DFT results

Q: What does PBE0-D3(BJ) give for gaseous BiCl2(OSiMe3)?
A: The Bi-Cl distance (centre to ligand) is 2.445 Å, the Bi-O distance (centre to ligand) is 2.010 Å, the intrinsic atomic orbital charge on the central Bi is 1.28 e and the Bader charge on the central Bi is 1.69 e.

Q: What does PBE0-D3(BJ) give for gaseous BiCl2(hmds) (hmds: bis(trimethylsilyl)amido)?
A: The Bi-Cl distance (centre to ligand) is 2.455 Å, the Bi-N distance (centre to ligand) is 2.106 Å, the intrinsic atomic orbital charge on the central Bi is 1.17 e and the Bader charge on the central Bi is 1.57 e.